Calculations on LaNaOSe (P4/nmm) with SevenNet-l3i5 (machine-learned potential) yield a lowest optical-branch frequency at the BZ center (negative for an imaginary mode) of 52.76 cm^-1.
With PBEsol, we obtain for CuAgCd2Ga2Se6 (P1) a K0 of 59 GPa.
With HSE06+D3(BJ), we obtain for MgThIBr5 (Cm) a CBM effective mass of 1.08 m_e.
With PBEsol, we obtain for YCu2Al3 (P6/mmm) a ρ of 5.066 g/cc, an average distance from each atom to its closest neighbor of 2.610 Å, an a of 5.293 Å, a unit-cell parameter c of 4.011 Å and an average distance from the Y site to its 18 nearest neighbors of 3.232 Å.
With PET-MAD-S 1.6 (machine-learned potential), we obtain for Sr2GeO4 (I4/mmm) (-1% (001) biaxial strain) a volume of 13 Å^3/atom.
Calculations on Y4Co4Si3Ge (I4mm) with PBEsol yield a volume of 17 Å^3/atom.
Calculations on Ca2FeO3 (P-3m1) with r²SCAN yield a lowest optical-branch frequency at the BZ center (negative for an imaginary mode) of 136.9 cm^-1.
With r²SCAN+SOC, we obtain for Zr8AgAuIn2 (C2/m) (+3% (001) biaxial strain) (remark: doubtful) an E_strain of 7.700 meV per atom.